the amorphous P$_{0.6}$Ho$_{0.4}$O$_{2.1}$–GaN interface was studied in r2SCAN with hybrid band edges (remark: a learned potential made the glass; 4f levels left out), where its valence band offset of the semiconductor with respect to the insulator equals 1.662 eV.
Within r2SCAN meta-GGA, largely disordered CaMg/amorphous HfO$_2$ (remark: a learned potential made the glass) is found to have a Φ$_m$ of the separated electrode of 2.962 eV and a work of separation with slabs frozen at the interface geometry of 2.558 J/m^2.
Within r2SCAN+rVV10, Pnma Ru2Si(001) on P213 RuSi(110) is found to have a closest atomic contact across the interface of 2.28 Å and an interfacial dipole of -0.53 eV.
Within r2SCAN meta-GGA, a HfRu/AlP(001) stack is found to have a γ$_{int}$ of 1.21 J/m^2.